With r2SCAN, we obtain for ZnSe (F-43m) with Li replacing 3.12% of the Zn atoms (6.9×10²⁰ cm⁻³) (periodic array of neutral dopants, at the undoped r2SCAN lattice, no spin-orbit coupling) (remark: not checked against measurements) an energy shift of the top of the valence band on doping, with the cores of the host atoms lined up of 0.047 eV, a spectral weight PKm(k) of the valence band edge state of 98 %, a Li character of the VBM of 0.4 %, a doping-induced conduction band edge shift (aligned at the host cores) of 0.107 eV, a CBM spectral weight of 97 % and a Li contribution to the conduction band minimum of 0.3 %. With TASK on r2SCAN geometries, we obtain for GaN (P63mc) with Zr on 2.78% of the Ga sites (1.2×10²¹ cm⁻³) (periodic array of neutral dopants, at the undoped r2SCAN lattice, no spin-orbit coupling) (remark: not checked against measurements) an energy shift of the top of the valence band on doping, with the cores of the host atoms lined up of -0.076 eV, a spectral weight PKm(k) of the valence band edge state of 92 %, a Zr character of the VBM of 0.3 %, a doping-induced conduction band edge shift (aligned at the host cores) of -0.030 eV, a CBM spectral weight of 97 % and a Zr contribution to the conduction band minimum of 0.5 %. With TASK on r2SCAN geometries, we obtain for Ge (Fd-3m) substitutionally doped with 1.4×10²¹ cm⁻³ Mg (3.12 at.%) (periodic array of neutral dopants, at the undoped r2SCAN lattice, no spin-orbit coupling, conduction band edge taken at L) (remark: not checked against measurements) an energy shift of the top of the valence band on doping, with the cores of the host atoms lined up of 0.352 eV, a spectral weight PKm(k) of the valence band edge state of 83 %, a Mg character of the VBM of 1.6 %, a doping-induced conduction band edge shift (aligned at the host cores) of 0.154 eV, a CBM spectral weight of 82 % and a Mg contribution to the conduction band minimum of 0.2 %. With LAK on r2SCAN geometries, we obtain for cubic BN (F-43m) with Be/(Be+B) = 3.12% (2.7×10²¹ cm⁻³) (periodic array of neutral dopants, at the undoped r2SCAN lattice, no spin-orbit coupling) (remark: not checked against measurements) an energy shift of the top of the valence band on doping, with the cores of the host atoms lined up of 0.144 eV, a spectral weight PKm(k) of the valence band edge state of 96 %, a Be character of the VBM of 1.8 %, a doping-induced conduction band edge shift (aligned at the host cores) of 0.110 eV, a CBM spectral weight of 99 % and a Be contribution to the conduction band minimum of 1.3 %. Calculations on AlSb (F-43m) with Mg replacing 3.12% of the Al atoms (5.4×10²⁰ cm⁻³) (periodic array of neutral dopants, at the undoped r2SCAN+rVV10 lattice, no spin-orbit coupling) with HSE06 on r2SCAN geometries (remark: not checked against measurements) yield an energy shift of the top of the valence band on doping, with the cores of the host atoms lined up of 0.082 eV, a spectral weight PKm(k) of the valence band edge state of 96 %, a Mg character of the VBM of 0.4 %, a doping-induced conduction band edge shift (aligned at the host cores) of 0.042 eV, a CBM spectral weight of 98 % and a Mg contribution to the conduction band minimum of 0.3 %. With TASK on r2SCAN geometries, we obtain for cubic BN (F-43m) with Be/(Be+B) = 6.25% (5.3×10²¹ cm⁻³) (periodic array of neutral dopants, at the undoped r2SCAN lattice, no spin-orbit coupling) (remark: not checked against measurements) an energy shift of the top of the valence band on doping, with the cores of the host atoms lined up of 0.195 eV, a spectral weight PKm(k) of the valence band edge state of 95 %, a Be character of the VBM of 2.2 %, a doping-induced conduction band edge shift (aligned at the host cores) of 0.221 eV, a CBM spectral weight of 99 % and a Be contribution to the conduction band minimum of 2.9 %. Calculations on 4H-SiC:Zn (P63mc, [Zn] = 1.3×10²¹ cm⁻³, 2.78% of C sites) (periodic array of neutral dopants, site beside 4 Si (hexagonal), at the undoped r2SCAN lattice, site symmetry 3m, no spin-orbit coupling) with TASK on r2SCAN geometries (remark: not checked against measurements; another form is close in energy, and other methods may prefer it) yield an energy shift of the top of the valence band on doping, with the cores of the host atoms lined up of -0.155 eV, a spectral weight PKm(k) of the valence band edge state of 81 %, a Zn character of the VBM of 0.7 %, a VB edge exchange splitting (minority spin minus majority spin) of 0.003 eV, a doping-induced conduction band edge shift (aligned at the host cores) of 0.060 eV and a CBM spectral weight of 92 %. Calculations on GaP (F-43m) with C replacing 3.12% of the P atoms (7.7×10²⁰ cm⁻³) (periodic array of neutral dopants, at the undoped r2SCAN lattice, no spin-orbit coupling) with r2SCAN (remark: not checked against measurements) yield an energy shift of the top of the valence band on doping, with the cores of the host atoms lined up of 0.046 eV, a spectral weight PKm(k) of the valence band edge state of 99 %, a C character of the VBM of 2.2 %, a doping-induced conduction band edge shift (aligned at the host cores) of 0.050 eV, a CBM spectral weight of 98 % and a C contribution to the conduction band minimum of 0.4 %. Calculations on 2H-stacked WSe2 (P63/mmc) in which bromine substitutes for 1% of the selenium atoms (impurity density 3.2×10²⁰ cm⁻³) (bulk layered crystal, periodic array of neutral dopants, at the undoped r2SCAN+rVV10 lattice, no spin-orbit coupling) with r2SCAN on r2SCAN+rVV10 geometries (remark: not checked against measurements) yield an energy shift of the top of the valence band on doping, with the cores of the host atoms lined up of -0.014 eV, a spectral weight PKm(k) of the valence band edge state of 99 %, a Br character of the VBM of 0.1 %, a doping-induced conduction band edge shift (aligned at the host cores) of -0.050 eV, a CBM spectral weight of 91 % and a Br contribution to the conduction band minimum of 1.8 %. Calculations on cubic ZnS (F-43m) with Cl/(Cl+S) = 6.25% (1.6×10²¹ cm⁻³) (periodic array of neutral dopants, at the undoped r2SCAN lattice, no spin-orbit coupling) with HSE06 on r2SCAN geometries (remark: not checked against measurements) yield an energy shift of the top of the valence band on doping, with the cores of the host atoms lined up of -0.129 eV, a spectral weight PKm(k) of the valence band edge state of 94 %, a Cl character of the VBM of 1.4 %, a doping-induced conduction band edge shift (aligned at the host cores) of -0.288 eV, a CBM spectral weight of 99 % and a Cl contribution to the conduction band minimum of 2.9 %. Calculations on the F-43m phase of SiGe with Se-for-Si substitution at 6.25% of the Si positions (doping level 1.5×10²¹ cm⁻³) (ordered alloy, periodic array of neutral dopants, at the undoped r2SCAN lattice, site symmetry -43m, no spin-orbit coupling) with HSE06 on r2SCAN geometries (remark: not checked against measurements; its carriers are neither clearly free nor bound) yield an energy shift of the top of the valence band on doping, with the cores of the host atoms lined up of -0.192 eV, a spectral weight PKm(k) of the valence band edge state of 93 % and a Se character of the VBM of 3.6 %. Calculations on ZnTe (F-43m) with Ga replacing 3.12% of the Zn atoms (5.6×10²⁰ cm⁻³) (periodic array of neutral dopants, at the undoped r2SCAN+rVV10 lattice, no spin-orbit coupling) with r2SCAN (remark: not checked against measurements; its carriers are neither clearly free nor bound) yield an energy shift of the top of the valence band on doping, with the cores of the host atoms lined up of -0.012 eV, a spectral weight PKm(k) of the valence band edge state of 100 %, a Ga character of the VBM of 0.3 % and a VB edge exchange splitting (minority spin minus majority spin) of 0.011 eV. With r2SCAN, we obtain for GaSb (F-43m) with Si replacing 3.12% of the Sb atoms (5.5×10²⁰ cm⁻³) (periodic array of neutral dopants, at the undoped r2SCAN+rVV10 lattice, no spin-orbit coupling) (remark: not checked against measurements) an energy shift of the top of the valence band on doping, with the cores of the host atoms lined up of 0.044 eV, a spectral weight PKm(k) of the valence band edge state of 99 %, a Si character of the VBM of 1.3 %, a doping-induced conduction band edge shift (aligned at the host cores) of 0.044 eV, a CBM spectral weight of 99 % and a Si contribution to the conduction band minimum of 1.2 %. Calculations on GaP (F-43m) with O replacing 3.12% of the P atoms (7.7×10²⁰ cm⁻³) (periodic array of neutral dopants, at the undoped r2SCAN lattice, no spin-orbit coupling) with r2SCAN (remark: not checked against measurements) yield an energy shift of the top of the valence band on doping, with the cores of the host atoms lined up of -0.075 eV, a spectral weight PKm(k) of the valence band edge state of 94 %, an O character of the VBM of 1.1 %, a doping-induced conduction band edge shift (aligned at the host cores) of 0.052 eV, a CBM spectral weight of 93 % and an O contribution to the conduction band minimum of 0.1 %. Calculations on CdTe (F-43m) with Al replacing 1.56% of the Cd atoms (2.3×10²⁰ cm⁻³) (periodic array of neutral dopants, at the undoped r2SCAN+rVV10 lattice, no spin-orbit coupling) with LAK on r2SCAN geometries (remark: not checked against measurements) yield an energy shift of the top of the valence band on doping, with the cores of the host atoms lined up of -0.023 eV, a spectral weight PKm(k) of the valence band edge state of 97 %, an Al character of the VBM of 0.0 %, a doping-induced conduction band edge shift (aligned at the host cores) of -0.047 eV, a CBM spectral weight of 98 % and an Al contribution to the conduction band minimum of 1.4 %. Calculations on SiGe (F-43m) with V on 6.25% of the Ge sites (1.5×10²¹ cm⁻³) (ordered alloy, periodic array of neutral dopants, at the undoped r2SCAN lattice, no spin-orbit coupling) with LAK on r2SCAN geometries (remark: not checked against measurements) yield an energy shift of the top of the valence band on doping, with the cores of the host atoms lined up of -0.125 eV, a spectral weight PKm(k) of the valence band edge state of 79 %, a V character of the VBM of 20 % and a VB edge exchange splitting (minority spin minus majority spin) of 0.232 eV. With LAK on r2SCAN+rVV10 geometries, we obtain for 2H-stacked MoTe2 (P63/mmc) in which oxygen substitutes for 1% of the tellurium atoms (impurity density 2.6×10²⁰ cm⁻³) (bulk layered crystal, periodic array of neutral dopants, at the undoped r2SCAN+rVV10 lattice, no spin-orbit coupling) (remark: not checked against measurements) an energy shift of the top of the valence band on doping, with the cores of the host atoms lined up of 0.035 eV, a spectral weight PKm(k) of the valence band edge state of 95 %, an O character of the VBM of 1.1 %, a doping-induced conduction band edge shift (aligned at the host cores) of 0.020 eV, a CBM spectral weight of 97 % and an O contribution to the conduction band minimum of 0.2 %. With TASK on r2SCAN geometries, we obtain for cubic BN (F-43m) with Si/(Si+B) = 6.25% (5.3×10²¹ cm⁻³) (periodic array of neutral dopants, at the undoped r2SCAN lattice, no spin-orbit coupling) (remark: not checked against measurements) an energy shift of the top of the valence band on doping, with the cores of the host atoms lined up of -0.203 eV, a spectral weight PKm(k) of the valence band edge state of 99 %, a Si character of the VBM of 1.3 %, a doping-induced conduction band edge shift (aligned at the host cores) of -0.588 eV, a CBM spectral weight of 98 % and a Si contribution to the conduction band minimum of 14 %. Calculations on the F-43m phase of GaP with O-for-P substitution at 6.25% of the P positions (doping level 1.5×10²¹ cm⁻³) (periodic array of neutral dopants, at the undoped r2SCAN lattice, no spin-orbit coupling) with LAK on r2SCAN geometries (remark: not checked against measurements) yield an energy shift of the top of the valence band on doping, with the cores of the host atoms lined up of -0.140 eV, a spectral weight PKm(k) of the valence band edge state of 88 %, an O character of the VBM of 1.9 %, a doping-induced conduction band edge shift (aligned at the host cores) of 0.102 eV, a CBM spectral weight of 86 % and an O contribution to the conduction band minimum of 0.2 %. With TASK on r2SCAN geometries, we obtain for AlAs (F-43m) with C replacing 3.12% of the As atoms (6.8×10²⁰ cm⁻³) (periodic array of neutral dopants, at the undoped r2SCAN lattice, no spin-orbit coupling) (remark: not checked against measurements) an energy shift of the top of the valence band on doping, with the cores of the host atoms lined up of 0.074 eV, a spectral weight PKm(k) of the valence band edge state of 98 %, a C character of the VBM of 1.5 %, a doping-induced conduction band edge shift (aligned at the host cores) of 0.038 eV, a CBM spectral weight of 98 % and a C contribution to the conduction band minimum of 1.1 %. Calculations on Be-doped Si (Fd-3m, 7.7×10²⁰ cm⁻³, 1.56 at.% substitutional Be) (periodic array of neutral dopants, at the undoped r2SCAN lattice, no spin-orbit coupling) with TASK on r2SCAN geometries (remark: not checked against measurements) yield an energy shift of the top of the valence band on doping, with the cores of the host atoms lined up of 0.237 eV, a spectral weight PKm(k) of the valence band edge state of 91 %, a Be character of the VBM of 4.8 %, a doping-induced conduction band edge shift (aligned at the host cores) of 0.109 eV, a CBM spectral weight of 99 % and a Be contribution to the conduction band minimum of 0.5 %. With LAK on r2SCAN geometries, we obtain for Si3Ge (P-4m2) with a substitutional Be concentration of 7.5×10²⁰/cm³ (2.08% of Si lattice sites) (ordered alloy, periodic array of neutral dopants, site beside 2 Si and 2 Ge, at the undoped r2SCAN lattice, site symmetry mm2, no spin-orbit coupling) (remark: not checked against measurements; another form is close in energy, and other methods may prefer it) an energy shift of the top of the valence band on doping, with the cores of the host atoms lined up of 0.198 eV, a spectral weight PKm(k) of the valence band edge state of 94 %, a Be character of the VBM of 3.6 %, a doping-induced conduction band edge shift (aligned at the host cores) of 0.099 eV, a CBM spectral weight of 98 % and a Be contribution to the conduction band minimum of 0.6 %. With LAK on r2SCAN geometries, we obtain for hexagonal wurtzite CdS (P6₃mc) containing 2.8×10²⁰ I per cm³ on S sites, 1.39% of them (periodic array of neutral dopants, at the undoped r2SCAN+rVV10 lattice, no spin-orbit coupling) (remark: not checked against measurements) an energy shift of the top of the valence band on doping, with the cores of the host atoms lined up of -0.013 eV, a spectral weight PKm(k) of the valence band edge state of 98 %, an I character of the VBM of 0.3 %, a doping-induced conduction band edge shift (aligned at the host cores) of -0.008 eV, a CBM spectral weight of 99 % and an I contribution to the conduction band minimum of 0.4 %. Calculations on InSb (F-43m) with P replacing 3.12% of the Sb atoms (4.5×10²⁰ cm⁻³) (periodic array of neutral dopants, at the undoped r2SCAN+rVV10 lattice, no spin-orbit coupling) with HSE06 on r2SCAN geometries (remark: not checked against measurements) yield an energy shift of the top of the valence band on doping, with the cores of the host atoms lined up of -0.023 eV, a spectral weight PKm(k) of the valence band edge state of 98 %, a P character of the VBM of 1.1 %, a doping-induced conduction band edge shift (aligned at the host cores) of -0.093 eV, a CBM spectral weight of 96 % and a P contribution to the conduction band minimum of 2.1 %.